Calculated properties

amorphous SiO2 with 4.1 Si-CH3 per nm², C atom (in a molecule with no bond to the surface; bonded to 3 H and C; one of 3 alike) of intact adsorbed dicobalt hexacarbonyl tert-butylacetylene, coverage 0.69 per nm² by HSE06 ΔSCF on r²SCAN+rVV10 geometries (remark: not checked against measurements; one small patch, and a learned potential made the glass) → core-level C 1s binding-energy shift (relative to C bonded to 3 H and C in gaseous CCTBA) -1.08 eV
hydroxylated α-Al₂O₃(0001) (15.3 bridging OH/nm²), C atom (in C3H9Si; bonded to 3 H and Si; one of 3 alike) of the adsorbed product of the step O-H* + SiMe3Cl → O-SiMe3* + HCl, adsorption density 0.73 nm⁻² by r²SCAN ΔSCF on r²SCAN+rVV10 geometries (remark: not checked against measurements; the product may have lower forms) → core-level C 1s binding-energy shift (relative to C bonded to 3 H and Si in gaseous SiMe3Cl) -1.78 eV, initial-state part of the C 1s shift (relative to C bonded to 3 H and Si in gaseous SiMe3Cl) -0.85 eV, final-state (screening) part of the C 1s shift (relative to C bonded to 3 H and Si in gaseous SiMe3Cl) -0.93 eV
NH₂/NH-terminated β-Si₃N₄(0001) with 6.0 NH₂ nm⁻² and 6.0 NH nm⁻², C atom (in C13H17HfO; bonded to 3 C and Hf; one of 2 alike) of the adsorbed product of the step N-H* + Hf(MeCp)2Me(OMe) → N-Hf(MeCp)2(OMe)* + CH4, adsorption density 0.67 nm⁻² by r²SCAN ΔSCF on r²SCAN+rVV10 geometries (remark: not checked against measurements; the product may have lower forms) → core-level C 1s binding-energy shift (relative to C bonded to 3 C and Hf in gaseous Hf(MeCp)2Me(OMe)) -0.90 eV, initial-state part of the C 1s shift (relative to C bonded to 3 C and Hf in gaseous Hf(MeCp)2Me(OMe)) -0.08 eV, final-state (screening) part of the C 1s shift (relative to C bonded to 3 C and Hf in gaseous Hf(MeCp)2Me(OMe)) -0.82 eV
Si(100)-(2×1) with one NH₂ and one H coadsorbed on each dimer in a non-alternating arrangement along the row, C atom (bonded to H and 2 C; one of 3 alike) of intact adsorbed MgCp2, adsorption density 0.85 nm⁻² by HSE06 ΔSCF on r²SCAN+rVV10 geometries (remark: not checked against measurements; partly dissociated, with a bond stretched by over 18%) → core-level C 1s binding-energy shift (relative to C bonded to H, 2 C and Mg in gaseous MgCp2) -2.86 eV
bare RuAl(110), C atom (in C4F3; bonded to F and 2 C, and to Ru of the surface) of reacted hexafluorobutadiene (split into 3 × F (on Al and Ru) and C4F3 (on Al and Ru)), coverage 1.00 per nm² by PBEsol ΔSCF on r²SCAN+rVV10 geometries (remark: not checked against measurements; other products may be lower) → core-level C 1s binding-energy shift (relative to C bonded to 2 C and F in gaseous C4F6, after adding the adsorbate-free surface's work function) -2.86 eV
Ir(111), with a quarter layer of O in fcc hollows (2×2), C atom (bonded to 3 H and N; C-N 1.46 Å) of intact adsorbed SiMe3(NMe2), coverage 0.98 per nm² by PBEsol ΔSCF on r²SCAN+rVV10 geometries (remark: not checked against measurements; at best metastable, as a reacted form is lower) → core-level C 1s binding-energy shift (relative to C bonded to 3 H and N in gaseous SiMe3(NMe2), after adding the adsorbate-free surface's work function) -0.12 eV
pristine ruthenium (0001) substrate, C atom (bonded to 3 H and N; one of 8 alike) of intact adsorbed Ti(NMe2)4, adsorption density 0.99 nm⁻² by RPBE ΔSCF on r²SCAN+rVV10 geometries (remark: not checked against measurements) → core-level C 1s binding-energy shift (relative to C bonded to 3 H and N in gaseous Ti(NMe2)4, after adding the adsorbate-free surface's work function) -0.57 eV
bare amorphous InGaZnO4, C atom (bonded to 2 H, C and Zn, and to Zn of the surface) of intact adsorbed ZnEt2, coverage 0.86 per nm² by PBEsol ΔSCF on r²SCAN+rVV10 geometries (remark: not checked against measurements; one small patch, and a learned potential made the glass; at best metastable, as a reacted form is lower) → core-level C 1s binding-energy shift (relative to C bonded to 2 H, C and Zn in gaseous ZnEt2) 0.72 eV
clean Ge(100)-p(2×2) surface with asymmetric dimers, C atom (in CH3; bonded to 3 H, and to Ge of the surface) of reacted AlMe2Cl (split into CH3AlCl (on Ge) and CH3 (on Ge)), adsorption density 0.78 nm⁻² by PBEsol ΔSCF on r²SCAN+rVV10 geometries (remark: not checked against measurements; other products may be lower) → core-level C 1s binding-energy shift (relative to C bonded to 3 H and Al in gaseous AlMe2Cl) -1.56 eV
4H-silicon carbide, W interstitial, 4H polytype, charge +2, atom: C with 3 Si at 1.85 to 1.93 Å and 1 W at 2.09 Å, 2.1 Å from the defect by HSE06 ΔSCF on r²SCAN geometries (remark: such values missed their lab check) → core-level C 1s binding-energy shift (relative to the same site in the perfect crystal) 1.01 eV, core-level C 1s binding-energy shift (relative to the mean over C's sites in the perfect crystal) 0.98 eV
hydroxylated monoclinic HfO2(-111), with 2.3 terminal OH and 2.3 bridging OH per nm², C atom (bonded to 2 O and C, and to O of the surface) of intact adsorbed CF3COOH, coverage 0.76 per nm² by r²SCAN ΔSCF on r²SCAN+rVV10 geometries (remark: not checked against measurements; at best metastable, as a reacted form is lower; a bond of the surface opens) → core-level C 1s binding-energy shift (relative to C bonded to 2 O and C in gaseous CF3COOH) -1.90 eV, initial-state part of the C 1s shift (relative to C bonded to 2 O and C in gaseous CF3COOH) 0.20 eV, final-state (screening) part of the C 1s shift (relative to C bonded to 2 O and C in gaseous CF3COOH) -2.10 eV
amorphous Si2N2O with 1.7 NH2, 3.4 OH and 3.4 NH per nm², C atom (in C2H4O; bonded to 3 H and C) of reacted MeCHO (turned into C2H6NO (with NH2 from the slab, on Si)), adsorption density 0.85 nm⁻² by HSE06 ΔSCF on r²SCAN+rVV10 geometries (remark: not checked against measurements; one small patch, and a learned potential made the glass; the surface is metastable, as it has a lower form; other products may be lower) → core-level C 1s binding-energy shift (relative to C bonded to 3 H and C in gaseous MeCHO) -1.34 eV